1. monoclinic Ru$_3$Co$_2$Al$_5$ (C2/m): PBE average Ru-site bond length (8 nearest neighbors) 2.559 Å